Simulation summary

formula  space group  case  functional  remark  result  experiment
Cu2Ru2AsSb  P4mm, No. 99  -  PET-OMat-S (machine-learned potential)  -  shear modulus (Hill average) 32.30 GPa; Young's modulus (Hill average) 89.54 GPa; elastic constant C11 191.7 GPa; elastic constant C12 76.28 GPa; elastic constant C13 108.2 GPa; elastic constant C33 223.0 GPa  -
willemite-II Si3N4  -  -  DFT-PBEsol  -  shear modulus (Hill average) 146.3 GPa; Young's modulus (Hill average) 369.9 GPa; elastic constant C11 374.4 GPa; elastic constant C12 204.4 GPa; elastic constant C44 210.5 GPa  Si3N4 (phase not stated): shear modulus = 122 GPa (ceramic, hot-pressed, ultrasonic pulse); Si3N4 (β, P63/m): Young's modulus = 310 GPa (ceramic, isotropic polycrystal)
zinc-blende AlP  F-43m  on the lattice of GaP  DFT-PBEsol  -  shear modulus (Hill average) 45.62 GPa; Young's modulus (Hill average) 117.8 GPa; elastic constant C11 134.2 GPa; elastic constant C12 73.61 GPa; elastic constant C44 60.06 GPa  -
MgCdMnO3  P3m1, No. 156  -  MACE-MPA-0 (machine-learned potential)  -  shear modulus (Hill average) 20.04 GPa; Young's modulus (Hill average) 55.71 GPa; elastic constant C11 116.4 GPa; elastic constant C12 69.35 GPa; elastic constant C13 72.51 GPa; elastic constant C33 98.80 GPa  -
wurtzite InSb  -  -  DFT (LDA)  doubtful  shear modulus (Hill average) 20.88 GPa; Young's modulus (Hill average) 54.49 GPa; elastic constant C11 75.83 GPa; elastic constant C12 37.18 GPa; elastic constant C13 24.83 GPa; elastic constant C33 92.79 GPa  InSb (zincblende, F-43m): shear modulus = 24.2 GPa (isotropic polycrystal average), Young's modulus = 61.9 GPa (isotropic polycrystal average)
MgCd3S2Te2  P3m1, No. 156  -  DFT-PBE  -  shear modulus (Hill average) 14.90 GPa; Young's modulus (Hill average) 39.96 GPa; elastic constant C11 62.17 GPa; elastic constant C12 32.63 GPa; elastic constant C13 29.09 GPa  -
Ag3Cu2NiAl2  Amm2, No. 38  -  PET-OMat-S (machine-learned potential)  -  shear modulus (Hill average) 27.80 GPa; Young's modulus (Hill average) 77.26 GPa; Poisson's ratio (Hill average) 0.390; longitudinal speed of sound in a polycrystal 4.384 km/s; transverse speed of sound in a polycrystal 1.864 km/s; elastic Debye temperature 256.6 K  -
Ti4FeIr2Cu  R-3m, No. 166  -  MACE-MPA-0 (machine-learned potential)  -  shear modulus (Hill average) 47.57 GPa; Young's modulus (Hill average) 131.0 GPa; elastic constant C11 261.8 GPa; elastic constant C12 151.4 GPa; elastic constant C13 119.7 GPa; elastic constant C33 289.8 GPa  -
GaB3P4  P-43m, No. 215  -  PBE+D3(BJ)  -  shear modulus (Hill average) 110.5 GPa; Young's modulus (Hill average) 262.0 GPa; elastic constant C11 258.1 GPa; elastic constant C12 79.46 GPa; elastic constant C44 127.3 GPa  -
Ga3P2As  P3m1, No. 156  keeping the In3P2As lattice  DFT-PBE  doubtful  shear modulus (Hill average) 29.53 GPa; Young's modulus (Hill average) 57.38 GPa; elastic constant C11 58.03 GPa; elastic constant C12 -0.24 GPa; elastic constant C13 -3.60 GPa; elastic constant C33 61.70 GPa  -
Na2ZrMoO6  R3, No. 146  -  PET-OMAD-S (machine-learned potential)  -  shear modulus (Hill average) 55.69 GPa; Young's modulus (Hill average) 143.5 GPa; elastic constant C11 202.8 GPa; elastic constant C12 73.25 GPa; elastic constant C13 70.31 GPa; elastic constant C33 182.8 GPa  -
Zr2NiCo3  R-3m, No. 166  -  EAM (force field)  -  shear modulus (Hill average) 64.36 GPa; Young's modulus (Hill average) 170.2 GPa; elastic constant C11 254.3 GPa; elastic constant C12 118.4 GPa; elastic constant C13 108.3 GPa; elastic constant C33 259.4 GPa  -